Formula  Symmetry  Case  Functional  Remark  Formation energy [eV]
monoclinic Hf3VO8  C2/m  H_i^{0} defect, relative to the pure elements, supercell of 36 atoms  PBEsol  -  -0.1
monoclinic Zr2Ti6Si7Ge  Cm  V_Si^{0} defect (site 4 of 5), relative to the pure elements, supercell of 32 atoms  r2SCAN+SOC  doubtful: it includes the strain energy of another functional's geometry  2.8
Sr2Pt4Ga3Sb  P-4m2  neutral Sb-on-Ga antisite (5-fold site), 30-atom cell, from the pure elements  MACE-MPA-0 (machine-learned potential)  -  0.3
CeRhPb  P-62m  neutral Rh vacancy (next to 6 Ce and 3 Pb), 27-atom cell, from the pure elements  MACE-MPA-0 (machine-learned potential)  -  1.7
tetragonal Ta4NbW11  P-4m2  V_W^{0} defect (site 1 of 7), relative to the pure elements, supercell of 32 atoms  SG4  doubtful: it includes the strain energy of another functional's geometry  4.6
tetragonal HfZrO4  I4_1md  Zr_Hf^{0} defect, relative to the pure elements, supercell of 24 atoms  PBEsol  -  0.1
Hf4ZrCN4  I4mm  neutral C interstitial, 50-atom cell, from the pure elements  PET-MAD-S 1.6 (machine-learned potential)  -  4.0
GaAl3N3As  P3m1  neutral As vacancy, 32-atom cell, from the pure elements  r2SCAN  -  -0.3
orthorhombic In7AlAs8  Pmm2  As_In^{0} defect (site 3 of 5), relative to the pure elements, supercell of 32 atoms  PBEsol  doubtful: it includes the strain energy of another functional's geometry  1.5
tetragonal Pd14SnSb  P4/mmm  Sn_Pd^{0} defect (site 4 of 5), relative to the pure elements, supercell of 32 atoms  r2SCAN  -  -2.1
monoclinic SnGe3Si  Cm  V_Si^{0} defect (site 2 of 2), relative to the pure elements, supercell of 30 atoms  AM05  doubtful: it includes the strain energy of another functional's geometry  2.3
monoclinic Mg2Cd3Te5  Cm  V_Mg^{0} defect (site 2 of 2), relative to the pure elements, supercell of 30 atoms  LDA  doubtful: it includes the strain energy of another functional's geometry  3.9